Simulation summary

an independent-particle absorption spectrum (r2SCAN, shifted to HSE06's gap) run on LiBO2 in C2/m, gap: HSE06, wavelength: 589, thickness: 500 finished: calculated absorption onset offset E_onset − Eg = 0.65 eV, optical constant n at 589 nm = 1.62, birefringence at a wavelength of 589 nm = 0.251
an independent-particle absorption spectrum (r2SCAN+U, shifted to G0W0's gap) run on trirutile Cr2MoO6, gap: G0W0, wavelength: 589, thickness: 500 finished: calculated absorption onset offset E_onset − Eg = 0.41 eV, optical constant n at 589 nm = 3.20, birefringence at a wavelength of 589 nm = 0.621
an independent-particle absorption spectrum (r2SCAN, shifted to HSE06's gap) run on aluminum telluride Al2Te3 in Cmc21, gap: HSE06, wavelength: 589, thickness: 500 finished: calculated absorption onset offset E_onset − Eg = 1.42 eV, optical constant n at 589 nm = 3.07, birefringence at a wavelength of 589 nm = 0.330
an independent-particle absorption spectrum (r2SCAN, shifted to HSE06's gap) run on Sr3Cu2O6 in Cmmm finished: calculated absorption onset offset E_onset − Eg = 0.37 eV, birefringence at a wavelength of 589 nm = 1.286, optical constant n at 589 nm = 2.78
an independent-particle absorption spectrum (r2SCAN+rVV10, shifted to HSE06's gap) run on W15Te6Se10S14 in P-6, gap: HSE06, wavelength: 589, thickness: 500 finished: calculated absorption onset offset E_onset − Eg = 0.14 eV, optical constant n at 589 nm = 4.04, birefringence at a wavelength of 589 nm = 1.198
an independent-particle absorption spectrum (r2SCAN+rVV10, shifted to G0W0's gap) run on lead zirconium oxide PbZrO3 in R3c, gap: G0W0, wavelength: 589, thickness: 500 finished: calculated absorption onset offset E_onset − Eg = 0.00 eV, optical constant n at 589 nm = 2.34, birefringence at a wavelength of 589 nm = 0.032 [experiment: PbZrO3 (Pbam): refractive index = 2.2 (at 589 nm, greatest principal value)]
an independent-particle absorption spectrum (r2SCAN, shifted to G0W0's gap) run on zinc aluminum telluride ZnAl2Te4 in I-42m, gap: G0W0, wavelength: 193, thickness: 500 finished: calculated absorption onset offset E_onset − Eg = 0.16 eV, optical constant n at 193 nm = 2.12, birefringence at a wavelength of 193 nm = 0.248
an independent-particle absorption spectrum (r2SCAN, shifted to HSE06's gap) run on mercury tantalum niobium oxide Hg2TaNbO6 in P3 finished: calculated absorption onset offset E_onset − Eg = 0.36 eV, birefringence at a wavelength of 589 nm = 0.292, optical constant n at 589 nm = 2.23
an independent-particle absorption spectrum (r2SCAN, shifted to HSE06's gap) run on (As2)(S6)2(As4O6)2 in R-3m, gap: HSE06, wavelength: 589, thickness: 500 finished: calculated absorption onset offset E_onset − Eg = 0.61 eV, optical constant n at 589 nm = 2.19, birefringence at a wavelength of 589 nm = 0.009
an independent-particle absorption spectrum (r2SCAN, shifted to HSE06's gap) run on indium aluminum sulfide InAlS2 in R3m finished: calculated absorption onset offset E_onset − Eg = 0.89 eV, birefringence at a wavelength of 589 nm = 0.027, optical constant n at 589 nm = 2.67
an independent-particle absorption spectrum (r2SCAN, shifted to HSE06's gap) run on W2TeSe3 in P-6m2 finished: calculated absorption onset offset E_onset − Eg = 0.41 eV, birefringence at a wavelength of 589 nm = 1.367, optical constant n at 589 nm = 4.12
an independent-particle absorption spectrum (r2SCAN+rVV10, shifted to HSE06's gap) run on aluminum niobium oxide AlNbO3 in P-6m2 finished: calculated absorption onset offset E_onset − Eg = 0.43 eV, birefringence at a wavelength of 589 nm = 1.274, optical constant n at 589 nm = 2.97